Within HSE06, In_As near the HfO₂/InAs(001) interface with In termination of the InAs (1.1 Å into the InAs from interface 2, the lower cation-terminated (001) face of InAs against HfO2, at a site bonded to 4 In) (remark: one site in one model; one charge is only metastable; includes a wider rearrangement of the stack; not converged with the cell's size; its depth differs with its charge; this method missed its lab check; includes rebonding) is found to have a vertical level above valence band of InAs (charge +1 to +2) of -0.21 eV, a relaxation energy after the vertical transition (charge +1 to +2) of 0.76 eV and a mass-weighted displacement ΔQ between the charge states (+2/+1) of 48.3 amu^½ Å.